DFT results

Formula, Space group, System, Theory, Remark, Result, experiment
breakdown of Co(CH2CHCH2)(CO)3 already adsorbed on Co/Si-terminated CoSi(100) into Co(CH2CHCH2)(CO)2* and CO*, -, -, harmonic transition-state theory on r2SCAN+rVV10//rev-vdW-DF2, the same calculation in rev-vdW-DF2 missed its lab check on barriers; the energy of spin polarization is rev-vdW-DF2's; the slab's lower magnetic state isn't used, log10 of the rate constant of the forward reaction in s⁻¹ at 200 °C 9.3; log10 of the rate constant of the forward reaction in s⁻¹ at 300 °C 10.1; log10 of the rate constant of the forward reaction in s⁻¹ at 400 °C 10.7, -
non-crystalline In-Zn oxide of metal composition In:Zn = 1:3, -, "O atom (bonded to 1 In and 3 Zn at 1.95 to 2.14 Å), defect-free quenched configuration #4", LAK on r2SCAN geometries, such values missed their lab check; a learned potential made the glass, C_Q(¹⁷O) 2.99 MHz, -
H-terminated Si(111) (one H per surface Si atom), -, "etch step (*Si)Si(OH)3 + HF(g) → *SiH + SiF(OH)3(g) (HF breaking the last Si-Si back bond), 1.15 nm² supercell", r2SCAN+rVV10, this method missed its lab check on barriers, E_a (from the adsorbed state) 1.55 eV; energy of the transition state with respect to the infinitely separated reactants 0.97 eV; reverse barrier from the adsorbed products 2.53 eV, -
"a-InGaZnO4 (low density, 5.53 g/cc)", -, "O atom (bonded to 2 In, 1 Ga and 2 Zn; to 1 In, 1 Ga and 2 Zn without the defect; 2.54 Å from the defect) at an O vacancy holding one H (charge +1; as H on metal; the missing O was bonded to 3 In and 1 Ga; nearest metals Ga at 1.9 Å, In at 2.3 Å, In at 2.4 Å, In at 2.5 Å and In at 3.0 Å)", r2SCAN, such values missed their lab check; a learned potential made the glass, C_Q(¹⁷O) 0.85 MHz; quadrupolar asymmetry parameter η_Q 0.51, -
gaseous ReS2, -, name: rhenium disulfide, ωB97M-V//ωB97X-D3(BJ), not checked against measurements, vertical ionization energy 8.88 eV; electron affinity (vertical) 2.71 eV; AEA 2.79 eV; anion vertical detachment energy 2.92 eV, -
germanium-I, -, I on a lattice site, r2SCAN, -, "number of unpaired electrons (q = +2) 1; number of unpaired electrons (q = +1) 0.0; number of unpaired electrons (q = 0) 1; on-site magnetic moment of I in the +2 charge state, integrated over the PAW sphere 0.07 μB; on-site magnetic moment of I in the 0 charge state, integrated over the PAW sphere 0.07 μB", -
"loss of one I atom from adsorbed MoI2 to the Mo(111) surface, leaving MoI* and I*", -, -, rev-vdW-DF2, this method missed its lab check, reaction barrier measured from the adsorbed reactant 0.34 eV, -
aqueous-phase hydrolysis of the Si-Ge linkage by H3O⁺ in the Si(GeH3)(OH)2-GeH3 cluster representing SiGe, -, "3 more waters included explicitly, 1 mol dm⁻³ etchant, proceeds directly with no adduct", PBE0-D3(BJ)/SMD//B3LYP-D4, "this method missed its lab check; probably too high, as the hydronium must stay beside the bond", "G_rel of the reactant complex (RC) at 25 °C, with the infinitely separated reactants set to zero 25.2 kJ/mol; relative free energy of the first TS at 25 °C (Si–O formation, Si–Ge rupture and H transfer, separated reactants taken as zero) 122.0 kJ/mol; Gibbs free energy of the intermediate (bond cleaved, new group on the central atom) relative to the separated reactants at 25 °C 106.3 kJ/mol; Gibbs free energy of the product complex relative to the separated reactants at 25 °C -37.1 kJ/mol", -
C2 adsorbed on Si-terminated NiSi2(111), -, -, r2SCAN+rVV10//rev-vdW-DF2, the same calculation in rev-vdW-DF2 missed its lab check, formation energy ΔE_f with respect to gaseous CH4 and H2 4.89 eV, -
"amorphous MoO3, OH coverage 4.1 nm⁻² (native MoOx model)", -, "MoCl5 adsorbed on a full inhibitor layer of aniline (bound by aniline + OH* → C6H6N* + H2O; 2.7 per nm²), 1.46 nm² surface unit cell", transition-state theory on optB88-vdW//r2SCAN+rVV10, not checked against measurements; one patch of a glass that a learned potential made; with estimated vibrations, "Arrhenius desorption activation energy of the intact molecule at 400 °C 1.19 eV; log10[k_des,mol (s⁻¹)] at 250 °C 5.9; log10[k_des,mol (s⁻¹)] at 400 °C 8.5; log10[k_des,mol (s⁻¹)] at 550 °C 10.1", -
Gd-doped wurtzite GaN with Gd on 33.3% of cation sites, -, "(0001) film, +2% biaxial strain, one Ga32Gd16N48 SQS", PBEsol, not checked against measurements, square of the thickness-mode electromechanical coupling factor k_t 11.7 %, -
GeH(OH)⁺ + OH + 2e⁻ channel in electron ionization of gas-phase GeH(OH)2, -, -, ωB97M-V//ωB97X-D3(BJ), not checked against measurements, thermochemical threshold at 0 K 11.69 eV, -
Al2Ti, Cmmm, "interstitial Ti, with the a axis shorter than b", PBEsol, the same calculation in r2SCAN missed its lab check on diffusion in compounds; a lower path may exist; may not be converged with the cell's size, "migration energy E_m (∥ c) 1.34 eV; defect formation energy plus migration barrier along the c axis, stoichiometric crystal at 300 °C 5.51 eV", -
sapphire (alumina), -, "diffusion of the Ga_Al-V_Al complex, path: the lowest for long-range travel, charge -3", PBEsol, a rival form or path lies close; not checked against measurements, "lowest eigenvalue of the saddle-point elastic dipole tensor relative to the orientation-averaged ground state (positive for lattice expansion) -1.5 eV; second-largest eigenvalue of the migration dipole tensor P_sad − ⟨P_gs⟩, ground state averaged over its orientations, positive sign for dilation 5.7 eV; max. principal value of the migration dipole tensor, transition state minus orientational average of the ground state (> 0 for expansion) 19.0 eV", -
zirconium trialuminide (ZrAl3), "I4/mmm, No. 139", "(103) surface, outer planes as cut: Zr/Al/Zr/Al at depths of 0.0/0.5/0.9/1.3 Å, axes: 4.0 × 4.0 × 17.3 Å", optB88-vdW//rev-vdW-DF2, not checked against measurements, vacuum work function 3.63 eV, "ZrAl3 (phase not stated): work function = 3.31 eV (1400 K, approximate)"
"one Bi atom on free-standing monolayer h-BN with a 21.8° tilt boundary of pentagons and heptagons, with N-N bonds", -, -, RPBE on r2SCAN+rVV10 geometries, not checked against measurements; assumes that the spin changes freely, "through-sheet diffusion barrier from above, starting at the landing site 4.57 eV; through-sheet diffusion barrier from below, starting at the landing site 4.92 eV", -